First-principles data

PBEsol gives Pt substituting for Au in PdAu (space group R-3m) (under -0.5% of biaxial strain in the (0001) plane ({111} on the underlying cubic axes), 1 in 16) (remark: doubtful) a density of states within about 0.4 eV of the Fermi level of 0.732 states/eV per atom. r2SCAN gives the point defect O_i^{0} in Hf2Ge (space group I4/mcm) (24-atom cell) a density of states within about 0.4 eV of the Fermi level of 0.371 states/eV per atom. MS2 predicts that SnGe3 (space group P3m1) has a density of states within about 0.4 eV of the Fermi level of 0.088 states/eV per atom. PBE gives Pt substituting for Cu in MgCuAs (space group P4/nmm) (1 in 8) (remark: doubtful) a density of states within about 0.4 eV of the Fermi level of 0.167 states/eV per atom. SCAN predicts that the point defect H_i^{0} in Ag5Pb2O6 (space group P-31m) (26-atom cell) has a density of states within about 0.4 eV of the Fermi level of 0.142 states/eV per atom. vdW-DF-C09 gives B2 AuZn (space group Pm-3m) a density of states within about 0.4 eV of the Fermi level of 0.232 states/eV per atom. PBE gives the (1 0 0) face of IrPtSi2 (space group Pmn2_1) (3.5 Å film) a density of states within about 0.4 eV of the Fermi level of 0.601 states/eV per atom. PBEsol gives the point defect Al_Ge (next to 5 Si, 2 Ta and 3 W) in TaWGe2Si2 (space group Amm2) (1 in 12) a density of states within about 0.4 eV of the Fermi level of 0.280 states/eV per atom. PBEsol predicts that the point defect Ga_i^{0} in LuGa3 (space group Pm-3m) (32-atom cell) (remark: doubtful) has a density of states within about 0.4 eV of the Fermi level of 0.318 states/eV per atom. r2SCAN+rVV10 gives cubic trivanadium silicide a density of states within about 0.4 eV of the Fermi level of 1.181 states/eV per atom. PBE+D3 gives Cd2P3 (space group C2/m) a density of states within about 0.4 eV of the Fermi level of 0.294 states/eV per atom. r2SCAN predicts that HfTaC2 (space group R-3m) has a density of states within about 0.4 eV of the Fermi level of 0.258 states/eV per atom. WC predicts that the point defect Pt_Au in AuAg3 (space group P-6m2) (11.1% Pt) has a density of states within about 0.4 eV of the Fermi level of 0.306 states/eV per atom. TPSS predicts that the point defect O_i^{0} in PdNb2O3S3 (space group Cm) (27-atom cell) has a density of states within about 0.4 eV of the Fermi level of 0.120 states/eV per atom. r2SCAN gives Ti4NbAl2C3 (space group R3m) a density of states within about 0.4 eV of the Fermi level of 0.326 states/eV per atom. r2SCAN+rVV10 predicts that TaW2ZrS8 (space group Pmm2) has a density of states within about 0.4 eV of the Fermi level of 0.392 states/eV per atom. GFN1-xTB (tight binding) predicts that the point defect B_C (site 3 of 6) in NbSi5C6 (space group P3m1) (4.17% B) has a density of states within about 0.4 eV of the Fermi level of 0.287 states/eV per atom. r2SCAN gives the point defect V_Si^{0} (5-fold site) in LaIrSi3 (space group I4mm) (25-atom cell) a density of states within about 0.4 eV of the Fermi level of 0.302 states/eV per atom. PBEsol gives TiNb2Mo5 (space group Cm) (under -2.4% of biaxial strain in the (001) plane (on the ordered crystal's own axes)) a density of states within about 0.4 eV of the Fermi level of 0.701 states/eV per atom. rSCAN gives Si2CGe (space group P3m1) a density of states within about 0.4 eV of the Fermi level of 0.189 states/eV per atom. AM05 gives Li4Na2HgPb (space group P4/mmm) a density of states within about 0.4 eV of the Fermi level of 0.395 states/eV per atom. LDA predicts that the point defect C_i^{0} in AlB2-type yttrium diboride (space group P6/mmm) (under -1% of biaxial strain in the (0001) plane, 36-atom cell) has a density of states within about 0.4 eV of the Fermi level of 0.318 states/eV per atom. PBE+D3(BJ) predicts that the point defect Sb_Se (site 2 of 4) in Ta2MoWSe8 (space group Imm2) (6.25% Sb) has a density of states within about 0.4 eV of the Fermi level of 0.350 states/eV per atom. PBE predicts that the point defect As_Ge (next to 3 Ir and 6 Pd) in IrPdGe (space group P31m) (1 in 9) has a density of states within about 0.4 eV of the Fermi level of 0.676 states/eV per atom. LDA predicts that Mo2V2Se3Te5 (space group Pm) has a density of states within about 0.4 eV of the Fermi level of 0.494 states/eV per atom. PBEsol gives TaCuAl (space group Amm2) a density of states within about 0.4 eV of the Fermi level of 0.569 states/eV per atom. LDA predicts that a neutral S vacancy (site 2 of 3) in TaWS3Te (space group P3m1) (24-atom cell) (remark: doubtful) has a density of states within about 0.4 eV of the Fermi level of 0.410 states/eV per atom. PBE+D3(BJ) predicts that orthorhombic TNSe has a density of states within about 0.4 eV of the Fermi level of 0.263 states/eV per atom. optB88-vdW predicts that the point defect Fe_Cu (next to 2 Ag, 6 Cu and 4 Sn) in AgCu2Sn (space group P2_1/m) (25% Fe) has a density of states within about 0.4 eV of the Fermi level of 0.555 states/eV per atom, a spin polarisation near the Fermi level of -43.14 %, a net spin moment of the cell of 2.101 μB and a largest spin moment on one atom of 2.025 μB. r2SCAN predicts that the point defect As_Ta^{0} in TaAsP (space group C2/m) (36-atom cell) has a density of states within about 0.4 eV of the Fermi level of 0.222 states/eV per atom. r2SCAN gives the point defect Bi_Ge in Pd2SiGe (space group Pmc2_1) (25% Bi) a density of states within about 0.4 eV of the Fermi level of 0.304 states/eV per atom. PBE predicts that the point defect V_Cu^{0} in L12-ordered CuPt3 (32-atom cell) has a density of states within about 0.4 eV of the Fermi level of 0.896 states/eV per atom.